DFT results

formula  symmetry  system  theory  remark  result
amorphous SiO2 of low density  -  one NO molecule, at one cell's lowest site, centred 3.17 Å from the nearest atom of the undisturbed glass, closest contact N to O 2.97 Å  PBE0-D3(BJ) on r²SCAN+rVV10 geometries  not checked against measurements; the glass is a bond-switching model; the search can miss sites where the gas takes an electron or reacts  E_sol (vs. free gas, < 0 if bound) -0.26 eV
rhodium (Rh)  Fm-3m  randomly distributed substitutional F on Rh sites, defect-to-lattice-site ratio 12.0:100  PBEsol  the lattice partly rebuilt itself on relaxing  calculated density 11.5 g/cm^3; ΔV/V0 vs. the defect-free crystal with equal site count (uncertainty ≥ 0.5 percentage points) -0.7 %
amorphous indium-gallium oxide (1:5 In:Ga)  -  Ga atom (with a share of the trapped electrons; neighbours O at 1.89, 1.90 and 1.92 Å; nearest metal In at 2.66 Å; 1.52 Å from the defect) at an O vacancy (charge 0; the missing O was bonded to 1 In and 2 Ga; nearest metals Ga at 1.5 Å, In at 1.8 Å, Ga at 2.3 Å, Ga at 3.2 Å and Ga at 3.4 Å)  LAK ΔSCF on r²SCAN geometries  not checked against measurements; a learned potential made the glass  Ga 2p core-level binding energy shift relative to the Ga average in the defect-free film -0.40 eV
wurtzite aluminum nitride  -  S dopant on a N site paired with a Zr dopant on an Al site, charge +1, spin 1/2, about Cs symmetry, nucleus: Zr with 4 N at 2.04 to 2.42 Å and 1 S at 2.44 Å, part of the defect and with the most spin  HSE06  not checked against measurements  e²qQ/h (⁹¹Zr) -24.2 MHz; asymmetry parameter η 0.03
vacuum-separated HfO₂ (010) slab containing 6 cation planes and constructed from the non-centrosymmetric orthorhombic structure (space group Pca2_1)  -  polar axis c, 2×1 cell, bare, 2 Y for Hf and 1 O vacancy per 53 Å² cell, dopants in the middle layers  r²SCAN+rVV10  not checked against measurements; includes the doped film's leaving its phase; its sign can depend on which middle layer the dopants took  change in vacuum level difference upon doping (initially higher-E_vac face minus initially lower-E_vac face) -0.38 eV
(2×2) reconstruction of clean GaAs(111)A  -  reaction Sb(CH3)3(g) → Sb(CH3)2* + CH3* (dissociative adsorption; Sb(CH3)2 goes to the Ga atom and CH3 to the As atom) at two bonded surface atoms (bare Ga and bare As), lateral cell area of 1.66 nm²  transition-state theory on HSE06-D3(BJ)//r²SCAN+rVV10  r2SCAN+rVV10 missed its lab check on barriers; a structure isn't fully relaxed  log10 of the rate in s⁻¹ per unoccupied site for gas-phase reactant at 1 Torr crossing the barrier at 400 °C -11.5; log10 of the rate in s⁻¹ per unoccupied site for gas-phase reactant at 1 Torr crossing the barrier at 550 °C -9.1; log10 of the rate in s⁻¹ per unoccupied site for gas-phase reactant at 1 Torr crossing the barrier at 700 °C -7.4; log k (base 10, s⁻¹) referenced to the adsorbed state, T = 400 °C -7.2; log k (base 10, s⁻¹) referenced to the adsorbed state, T = 550 °C -3.5; log k (base 10, s⁻¹) referenced to the adsorbed state, T = 700 °C -1.0
prereaction complex for gas-phase formation of Ir(C₂H₅)Cl₃I from IrCl₃ and CH₃CH₂I by oxidative addition (OA)  -  triplet multiplicity  ωB97X-D3(BJ)  -  scissile C–I bond distance 2.13 Å; C-I MBO (bond broken on reaction) 0.99; iridium–carbon distance for the bond that the reaction forms 3.78 Å; Ir–C Mayer BO (bond made in the reaction) 0.00; iridium–iodine distance for the bond that the reaction forms 2.59 Å; Ir–I Mayer BO (bond made in the reaction) 0.65
bare GaN(10-10) surface  -  C atom (bonded to H, 2 C and Ru; C-C 1.42 to 1.52 Å, C-Ru 2.23 Å; one of 2 alike) of intact adsorbed RuCp2, adsorbed at a surface density of 1.01 × 10¹⁴ per cm²  PBEsol ΔSCF on r²SCAN+rVV10 geometries  its lab check passed, but had no case like this; partly dissociated, with a bond stretched by over 18%  C 1s binding energy (referenced to the vacuum level of the adsorbate-free surface, calibrated to one measured line) 289.02 eV
amorphous HfOF2  -  reaction HfI2* + F* + HI(g) → HfI3* + HF(g) at a top Hf atom (originally bonded to 6 F), 1.39 nm² cell  rev-vdW-DF2//r²SCAN+rVV10  not checked against measurements; a state may be metastable; one site of one small amorphous model  reaction energy of the ligand's uptake 0.45 eV
Al₃Ir  P6₃/mmc  unsupported (11-20) film with a thickness of 1.49 nm, made, conduction along [1-100] at 300 K, 7 atomic planes thick  PBEsol on rescaled r²SCAN geometries  not checked against measurements  ballistic-limit G/W (chemical potential shift Δμ = -0.2 eV) 6.20 G₀/nm; ballistic-limit G/W (chemical potential shift Δμ = -0.1 eV) 6.53 G₀/nm; ballistic-limit G/W (chemical potential shift Δμ = +0.1 eV) 6.73 G₀/nm; ballistic-limit G/W (chemical potential shift Δμ = +0.2 eV) 6.25 G₀/nm
CH₂CC* → CHCC* + H* on Al/Ru-terminated RuAl(110)  -  -  rev-vdW-DF2  this method missed its lab check  transition-state energy relative to the adsorbed reactant 0.47 eV
the reactant complex of the gas-phase abstraction BBr3 + GeH3 → BBr2 + GeH3Br  -  doublet  ωB97M-V//ωB97X-D3(BJ)  not checked against measurements  relative enthalpy at 298 K (vs. separated reactants) -29.9 kJ mol⁻¹